Al12InMg16 [Cm, no. 8] / r2SCAN / worst-axis resistivity scaling figure of merit ρ_0 × λ 21.1 ×10⁻¹⁶ Ω m²
GaTb [Cmcm, no. 63] / r2SCAN / worst-axis resistivity scaling figure of merit ρ_0 × λ 31.2 ×10⁻¹⁶ Ω m² / transport spin polarisation 38 %